DFT results

## InHBr (space group C2/m)
WC results
formation enthalpy: -0.49 eV atom⁻¹

## YCuP (space group P-62m, #189)
PET-OMat-S (machine-learned potential) results
formation enthalpy: -0.85 eV atom⁻¹

## Sc2TiPtN (space group P4/mmm)
DFT (LDA) results
remark: doubtful: it includes the strain energy of another functional's geometry
formation enthalpy: -1.49 eV atom⁻¹

## ZnYSn2 (space group I4/mmm, #139)
DFT-PBEsol results
formation enthalpy: -0.48 eV atom⁻¹

## BaSrMgTe3 (space group Cmcm, #63)
DFT-r2SCAN results
formation enthalpy: -1.70 eV atom⁻¹

## H2AlCl5 (space group P1, #1)
HSE06+D3(BJ) results
formation enthalpy: -1.14 eV atom⁻¹

## Nb4S7Se (space group Cm)
HSE06+D3(BJ) results
formation enthalpy: -1.23 eV atom⁻¹

## ilmenite-type NaNbO3 (space group R-3)
DFT-HSE06 results
formation enthalpy: -2.60 eV atom⁻¹
experiment: NaNbO3 (Pbcm): formation enthalpy = -1315.9 kJ/mol (298 K)